r²SCAN run on silver (remark: not checked against measurements) finished: electron-phonon coupling strength λ = 0.140, transport electron-phonon coupling constant λ_tr = 0.131, ω_ln (log-averaged phonon frequency) = 12.1 meV; vs measured: electron–phonon coupling constant 0.1 (point-contact (transport-like) lambda, free-electron model, point-contact spectroscopy)
LAK on r2SCAN geometries run on amorphous oxide with a metal composition of In:Ga:Zn = 1:2:1, Ga atom (neighbours O at 1.80, 1.90, 1.92, 2.02 and 2.20 Å; H at 2.19 Å; nearest metal In at 2.99 Å; 2.19 Å from the defect) at interstitial H (charge 0; as H on metal; nearest metals Zn at 1.8 Å, Ga at 2.2 Å, In at 3.2 Å, In at 3.3 Å and Ga at 3.3 Å) (remark: a learned potential made the glass; the structure isn't a minimum in HSE06; this form is never the stable one in HSE06) finished: site-projected s spin magnetisation (PAW sphere) = -0.006 electrons, p spin population ρ_p inside the atom's PAW sphere = -0.003 electrons, spin-up minus spin-down d occupation in the atom's PAW sphere = 0.010 electrons
PBEsol run on tungsten carbide (space group P-6m2), Si randomly substituted for W, 12% of W sites, equivalent to 5.9 per 100 total lattice sites (remark: some light atoms bonded to each other) finished: typical Si–Si nearest-neighbor distance = 3.27 Å, typical distance d(Si–W) to the closest W atom = 2.67 Å, typical distance d(Si–C) to the closest C atom = 2.04 Å, typical W–W nearest-neighbor distance = 2.81 Å, typical distance d(W–C) to the closest C atom = 2.16 Å, typical C–C nearest-neighbor distance = 2.79 Å
r2SCAN+rVV10 run on monoclinic (P21/c) Hf0.25Zr0.75O2 with Gd on 12.5% of the cation sites and compensating vacancies on 3.12% of the O sites, stress-free, one quasi-random Zr21Hf7Gd4O62 cell finished: ρ = 6.963 g/cm³, effective polar vibrational mode frequency = 334 1/cm
r²SCAN run on interstitial N2 molecule in a-InGaO with In:Ga = 1:1, q = 0, uncoordinated N2 molecule, no metal bonded to either N (remark: a learned potential made the glass) finished: internuclear separation of the bonded N–N pair = 1.093 Å, highest harmonic wavenumber of the defect with the host atoms frozen = 2403 1/cm, mean Bader atomic charge Q_B of the specified N atoms = -0.04 e
harmonic transition-state theory on rev-vdW-DF2 run on CNH* → CN* + H* on the Sc/Si-terminated ScSi(010) surface (lattice constants c < a < b) (remark: this method missed its lab check on barriers; the program warned about an electronic state) finished: log10 of the backward rate constant in site⁻¹ s⁻¹ at 300 °C and unit coverages = -1.8
transition-state theory on RPBE run on Ru/Ni(100) (single adatom) (remark: the same calculation in r2SCAN+rVV10 missed its lab check on barriers; the prefactor is assumed, and may be tenfold off) finished: site-exchange rate per path with a top-layer atom, 25 °C = 4e-05 s⁻¹, site-exchange rate per path with a top-layer atom, 100 °C = 0.097 s⁻¹, site-exchange rate per path with a top-layer atom, 250 °C = 710 s⁻¹, site-exchange rate per path with a top-layer atom, 400 °C = 99000 s⁻¹
r²SCAN run on titanium disilicide (space group Fddd), brittle cleavage parallel to the (110) crystallographic plane, structure type C54, axis convention c > a > b, cut across a 0.72 Å interlayer gap, each face ending in Si atoms (remark: r2SCAN probably overstates the clean faces' magnetism) finished: energy per unit area to pull the two half-crystals rigidly apart by 1.05 Å = 2.604 J/m², energy per unit area to pull the two half-crystals rigidly apart by 1.4 Å = 3.453 J/m², energy per unit area to pull the two half-crystals rigidly apart by 1.9 Å = 4.214 J/m², energy per unit area to pull the two half-crystals rigidly apart by 2.6 Å = 4.636 J/m², energy per unit area to pull the two half-crystals rigidly apart by 3.6 Å = 4.842 J/m², ideal work of separation (rigid, fully separated) = 4.931 J/m²
HSE06 run on diamond cubic Si (space group Fd-3m), Tl on Si's site, charge 0, spin 1/2, about C3v symmetry, nucleus: Si with 4 Si at 2.33 to 2.36 Å, 2.33 Å from the atom with the most spin, mean of 3 alike (remark: probably depends on the cell's size) finished: Voronoi spin population of the atom = 0.019 electrons, p contribution to the site's PAW-sphere spin magnetisation = 0.006 electrons, atomic d spin population ρ_d (PAW sphere) = 0.003 electrons
r²SCAN run on amorphous oxide with a metal composition of In:Ga:Zn = 1:1:2, O atom (bonded to 2 Ga and 1 Zn; 2.99 Å from the defect) at an O vacancy holding one H (charge +1; as H on metal; the missing O was bonded to 2 Ga and 1 Zn; nearest metals Ga at 1.8 Å, Ga at 2.1 Å, Ga at 3.2 Å, Zn at 3.4 Å and Zn at 3.4 Å) (remark: such values missed their lab check; a learned potential made the glass; includes a lasting rearrangement of the glass) finished: NQCC C_Q for ¹⁷O = 5.00 MHz, quadrupole asymmetry parameter η = 0.69
r2SCAN-D4//ωB97X-D3(BJ) run on dipolar dissociation (DD) channel e⁻ + SiH(SiH3)2 → H⁻ + [Si(SiH3)2]⁺ + e⁻ (gas phase) (remark: not checked against measurements) finished: thermochemical threshold at 0 K = 10.30 eV
RPBE on rescaled rev-vdW-DF2 geometries run on I in place of one Si atom in the top plane of the Ru/Si-terminated CsCl-type RuSi(110) surface, I moves off-site on relaxation (remark: the same calculation in rev-vdW-DF2 missed its lab check on pure metals) finished: substitution energy of I for Si (I referenced to gas-phase HI minus ½ H2, Si to solid Si) = 0.43 eV, seg. energy (ref. like site at depth 4.2 Å, negative favors this site) = -5.24 eV
CCSD(T)//ωB97X-D3(BJ) run on dipolar dissociation (DD) channel e⁻ + AlHBr2 → H⁻ + [AlBr2]⁺ + e⁻ (gas phase) (remark: not checked against measurements) finished: thermochemical threshold at 0 K = 10.34 eV
LDA run on Ruddlesden-Popper Sr3Ti2O7, (001) film at +1% biaxial strain, space group I4/mmm, the ideal Ruddlesden-Popper cell's axes a ≤ b (remark: the same calculation in PBEsol on the r2SCAN+rVV10 structure missed its lab check; its symmetry isn't settled) finished: ion-clamped dielectric constant in the a direction = 5.52, relative permittivity at optical frequencies for E ∥ b = 5.52, c-axis electronic dielectric constant = 5.31
r²SCAN run on fcc-Ir(111)/rs-TaN(111)/fcc-Ir(111) with an N-terminated, 7-atomic-layer TaN film, bottom layer first, near-coincidence cell with 4, 3 and 4 surface unit cells, strain no more than 0.7%, twist angles between neighbouring crystals' close-packed directions θ_1 = 30°, θ_2 = 30°, leads mutually twinned (remark: this method missed its lab check; an idealized interface; a lower structure may exist) finished: interface work of adhesion, TaN/top Ir = 1.22 J/m²
LDA run on wurtzite GaN with 8.33% Zn and 8.33% Hf on the cation sublattice, (0001) growth plane, -2% biaxial strain, disorder represented by a single quasi-random Ga40Zn4Hf4N48 supercell (remark: not checked against measurements) finished: open-circuit longitudinal sound velocity along the c axis = 7.52 km/s